Q: What does DFT-r2SCAN give for tetragonal ordered MgSe0.8Te0.2 [I-4m2]?
A: The hole mass (harmonic mean over directions) is 0.748 m_e.

Q: What does Stillinger-Weber (force field) give for trigonal CdS5TeZn5 [P3m1]?
A: The bulk modulus is 98 GPa.